r²SCAN run on antiperovskite Cr3GaN, P on the N site, 1/8 substitution finished: density of states N(E) averaged over approximately EF ± 0.4 eV = 0.944 states/eV per atom